Computed values

LAK on r2SCAN geometries run on amorphous InGaZnO4, Zn atom (bonded to 4 O; 3.91 Å from the defect) at an O vacancy holding one H (charge -1; as H on metal; the missing O was bonded to 3 In and 1 Ga; nearest metals In at 1.6 Å, In at 1.8 Å, In at 2.2 Å, Zn at 3.5 Å and Ga at 3.6 Å) (remark: such values missed their lab check; a learned potential made the glass; metals trap two of the electrons, and in HSE06 such forms are almost never as stable as charge +1) finished: quadrupole coupling C_Q of ⁶⁷Zn = 35.3 MHz